Formula & Symmetry & Case & Theory & Nearest-neighbour Fe–N distance, charge state +2 [Å] & Fe dopant offset from the lattice site at q = +2 [Å] & Nearest-neighbour Fe–N distance, charge state +1 [Å] & Fe dopant offset from the lattice site at q = +1 [Å] & Nearest-neighbour Fe–N distance, charge state 0 [Å] & Fe dopant offset from the lattice site at q = 0 [Å] \\
\hline
orthorhombic Si₂CN₄ & Aea2, orthorhombic & point defect Fe_Si & DD-RSH-CAM & 1.85 & 0.12 & 1.82 & 0.23 & 1.86 & 0.23 \\